First-principles data

At the r2SCAN level, Cu5AlO4 [P1] shows a highest magnetic moment on any atom of 0.58 Bohr magnetons, a saturation magnetization of 0.00 T, an unsigned degree of spin polarisation at E$_{F}$ of 0.00 % and an energy of the lowest non-ferromagnetic order relative to the ferromagnetic state of -35 meV per magnetic atom.
According to r2SCAN, tetragonal LiFe$_{2}$AlSi$_{2}$ [P4mm, #99] has a highest magnetic moment on any atom of 2.27 Bohr magnetons, a saturation magnetization of 0.60 T, an unsigned degree of spin polarisation at E$_{F}$ of 29 % and an energy of the lowest non-ferromagnetic order relative to the ferromagnetic state of 20 meV per magnetic atom.
According to r2SCAN, rhombohedral Zr$_{3}$TiO$_{6}$ [R3, #146] has a highest magnetic moment on any atom of 0.73 Bohr magnetons, a saturation magnetization of 0.00 T, an unsigned degree of spin polarisation at E$_{F}$ of 0.00 % and an energy of the lowest non-ferromagnetic order relative to the ferromagnetic state of -30 meV per magnetic atom.
At the r2SCAN+rVV10 level, HfRuTaO7 [P2/c] shows a highest magnetic moment on any atom of 1.10 Bohr magnetons and an energy of the lowest non-ferromagnetic order relative to the ferromagnetic state of -169 meV per magnetic atom.
At the r2SCAN+U level, monoclinic InGaV$_{2}$O$_{6}$ [C2/m, #12] shows a highest magnetic moment on any atom of 1.52 Bohr magnetons and an energy of the lowest non-ferromagnetic order relative to the ferromagnetic state of -24 meV per magnetic atom.
According to r2SCANh, monoclinic Cu$_{6}$B$_{12}$O$_{25}$ [C2, #5] (remark: the magnetic order is undecided) has a highest magnetic moment on any atom of 1.26 Bohr magnetons, a saturation magnetization of 0.06 T and an energy of the lowest non-ferromagnetic order relative to the ferromagnetic state of -3 meV per magnetic atom.
According to r2SCAN+U, orthorhombic CrMoO$_{4}$ [Cmmm, #65] has a highest magnetic moment on any atom of 2.43 Bohr magnetons, a saturation magnetization of 0.73 T and an energy of the lowest non-ferromagnetic order relative to the ferromagnetic state of 23 meV per magnetic atom.
According to r2SCAN, Sm2Mn2Co15 [R-3m] (remark: 4f moments left out) has a highest magnetic moment on any atom of 3.49 Bohr magnetons, a saturation magnetization of 1.48 T, an unsigned degree of spin polarisation at E$_{F}$ of 43 % and an energy of the lowest non-ferromagnetic order relative to the ferromagnetic state of 45 meV per magnetic atom. Measurements on Sm2Mn2Co15 (phase not stated) find a saturation magnetisation of 1.23 T (300 K, from emu/g using estimated density, 15 kOe maximum field).
At the r2SCAN+U level, SrMn(CO3)2 [P21] shows a highest magnetic moment on any atom of 4.32 Bohr magnetons, a saturation magnetization of 0.00 T and an energy of the lowest non-ferromagnetic order relative to the ferromagnetic state of -7 meV per magnetic atom.
According to r2SCAN, triclinic ScMoO$_{2}$ [P$\bar{1}$, #2] has a highest magnetic moment on any atom of 1.53 Bohr magnetons and an energy of the lowest non-ferromagnetic order relative to the ferromagnetic state of -224 meV per magnetic atom.
At the r2SCAN level, Ti2MoFe6 [I41/amd] shows a highest magnetic moment on any atom of 2.53 Bohr magnetons, a saturation magnetization of 1.24 T, an unsigned degree of spin polarisation at E$_{F}$ of 11 % and an energy of the lowest non-ferromagnetic order relative to the ferromagnetic state of 166 meV per magnetic atom.
According to r2SCAN+U+rVV10, VMoF8 [P21/c] (remark: the magnetic order is undecided) has a highest magnetic moment on any atom of 1.38 Bohr magnetons, a saturation magnetization of 0.00 T and an energy of the lowest non-ferromagnetic order relative to the ferromagnetic state of 0.0 meV per magnetic atom.
According to r2SCAN, KNaRuO4 [Pnna] has a highest magnetic moment on any atom of 0.82 Bohr magnetons, a saturation magnetization of 0.00 T and an energy of the lowest non-ferromagnetic order relative to the ferromagnetic state of -49 meV per magnetic atom.
According to r2SCAN+U, orthorhombic Ba$_{2}$Ti$_{5}$O$_{9}$ [Pmm2, #25] has a highest magnetic moment on any atom of 0.68 Bohr magnetons, a saturation magnetization of 0.00 T and an energy of the lowest non-ferromagnetic order relative to the ferromagnetic state of -50 meV per magnetic atom.
According to r2SCAN, cubic Mn$_{7}$Ir [Fm$\bar{3}$m, #225] has a highest magnetic moment on any atom of 3.84 Bohr magnetons, a saturation magnetization of 1.04 T, an unsigned degree of spin polarisation at E$_{F}$ of 77 % and an energy of the lowest non-ferromagnetic order relative to the ferromagnetic state of -277 meV per magnetic atom.
According to r2SCAN, orthorhombic MoMn$_{2}$C [Cmcm, #63] has a highest magnetic moment on any atom of 2.41 Bohr magnetons, a saturation magnetization of 0.00 T, an unsigned degree of spin polarisation at E$_{F}$ of 0.00 % and an energy of the lowest non-ferromagnetic order relative to the ferromagnetic state of -80 meV per magnetic atom.
At the r2SCAN+U level, orthorhombic CuBe$_{4}$O$_{5}$ [Imma, #74] shows a highest magnetic moment on any atom of 0.67 Bohr magnetons, a saturation magnetization of 0.00 T and an energy of the lowest non-ferromagnetic order relative to the ferromagnetic state of -1 meV per magnetic atom.
According to PBEsol, tetragonal MgNi$_{6}$Ga [P4/mmm, #123] has a highest magnetic moment on any atom of 0.38 Bohr magnetons, a saturation magnetization of 0.26 T, an unsigned degree of spin polarisation at E$_{F}$ of 58 % and an energy of the lowest non-ferromagnetic order relative to the ferromagnetic state of 12 meV per magnetic atom.
According to r2SCAN, tetragonal TiRuO$_{4}$ [P$\bar{4}$2$_{1}$m, #113] has a highest magnetic moment on any atom of 1.06 Bohr magnetons, a saturation magnetization of 0.00 T and an unsigned degree of spin polarisation at E$_{F}$ of 0.00 %.
According to r2SCAN, tetragonal Co$_{12}$Pd$_{4}$N$_{3}$ [P4/mmm, #123] has a highest magnetic moment on any atom of 2.15 Bohr magnetons, a saturation magnetization of 1.27 T, an unsigned degree of spin polarisation at E$_{F}$ of 74 % and an energy of the lowest non-ferromagnetic order relative to the ferromagnetic state of 17 meV per magnetic atom.
At the r2SCAN level, FeNi4 [I4/m] shows a highest magnetic moment on any atom of 3.09 Bohr magnetons, a saturation magnetization of 1.26 T, an unsigned degree of spin polarisation at E$_{F}$ of 72 % and an energy of the lowest non-ferromagnetic order relative to the ferromagnetic state of 70 meV per magnetic atom. Experiment gives Ni0.8Fe0.2 (alloy, Fm-3m) a saturation magnetisation of 1 T (Brillouin light scattering).
At the r2SCAN+U level, triclinic Ba$_{2}$MnF$_{7}$ [P$\bar{1}$, #2] shows a highest magnetic moment on any atom of 3.26 Bohr magnetons, a saturation magnetization of 0.00 T and an energy of the lowest non-ferromagnetic order relative to the ferromagnetic state of -19 meV per magnetic atom.
According to r2SCAN, Al2IrO6 [P-31c] (remark: the magnetic order is undecided) has a highest magnetic moment on any atom of 0.95 Bohr magnetons and a saturation magnetization of 0.00 T.
At the r2SCAN level, monoclinic Ca$_{2}$MnTaO$_{6}$ [P2$_{1}$/c, #14] shows a highest magnetic moment on any atom of 3.23 Bohr magnetons, a saturation magnetization of 0.00 T and an energy of the lowest non-ferromagnetic order relative to the ferromagnetic state of -6.5 meV per magnetic atom.
According to r2SCAN+U, monoclinic BiFe$_{2}$SbO$_{6}$ [Cm, #8] has a highest magnetic moment on any atom of 3.77 Bohr magnetons, a saturation magnetization of 0.00 T and an energy of the lowest non-ferromagnetic order relative to the ferromagnetic state of -154 meV per magnetic atom.
At the r2SCAN+U level, trigonal RbFe$_{3}$Mo$_{2}$O$_{11}$ [P321, #150] shows a highest magnetic moment on any atom of 3.85 Bohr magnetons, a saturation magnetization of 0.00 T and an energy of the lowest non-ferromagnetic order relative to the ferromagnetic state of -189 meV per magnetic atom.
According to r2SCAN+U+rVV10, orthorhombic LiMnVO$_{4}$ [Pnma, #62] has a highest magnetic moment on any atom of 4.14 Bohr magnetons, a saturation magnetization of 0.00 T and an energy of the lowest non-ferromagnetic order relative to the ferromagnetic state of -26.6 meV per magnetic atom.
At the r2SCAN+U level, Ni3Fe2TiO8 [P2] shows a highest magnetic moment on any atom of 3.68 Bohr magnetons, a saturation magnetization of 0.00 T and an energy of the lowest non-ferromagnetic order relative to the ferromagnetic state of -114.3 meV per magnetic atom. When Ni1.5FeTi0.5O4 (alloy, spinel, Fd-3m) is measured, the saturation moment per atom is 0.207 μB (from measurements above 20 K).
According to r2SCAN, CoSn2 [I4/mcm] has a highest magnetic moment on any atom of 0.59 Bohr magnetons, a saturation magnetization of 0.00 T, an unsigned degree of spin polarisation at E$_{F}$ of 0.00 % and an energy of the lowest non-ferromagnetic order relative to the ferromagnetic state of -18 meV per magnetic atom.
According to r2SCAN, trigonal Y$_{4}$O$_{5}$ [P$\bar{3}$m1, #164] (remark: the magnetic order is undecided) has a highest magnetic moment on any atom of 0.37 Bohr magnetons, a saturation magnetization of 0.03 T, an unsigned degree of spin polarisation at E$_{F}$ of 5 % and an energy of the lowest non-ferromagnetic order relative to the ferromagnetic state of 0.0 meV per magnetic atom.
At the r2SCAN level, monoclinic MnAu$_{6}$Zn [C2/m, #12] (remark: the magnetic order is undecided) shows a highest magnetic moment on any atom of 4.27 Bohr magnetons, a saturation magnetization of 0.38 T, an unsigned degree of spin polarisation at E$_{F}$ of 3 % and an energy of the lowest non-ferromagnetic order relative to the ferromagnetic state of 1 meV per magnetic atom.
According to r2SCAN, monoclinic V$_{4}$Mn$_{2}$C$_{5}$ [C2/m, #12] has a highest magnetic moment on any atom of 2.43 Bohr magnetons, a saturation magnetization of 0.00 T, an unsigned degree of spin polarisation at E$_{F}$ of 0.00 % and an energy of the lowest non-ferromagnetic order relative to the ferromagnetic state of -19 meV per magnetic atom.